With PBEsol, we obtain for orthorhombic CoIn₃Sb₃ (Fmm2, no. 42) a crystallographic density Dx of 7.968 g/cc, an average nearest-neighbor distance of 2.935 Å, a cell parameter a of 4.406 Å, a cell length b of 4.421 Å, a c lattice constant of 32.90 Å and an average distance from the Co site to its 12 nearest neighbors of 2.835 Å. With r2SCAN, we obtain for tetragonal GaRu₂V (P4₂/mmc, no. 131) a ΔEf of -0.5 eV atom⁻¹.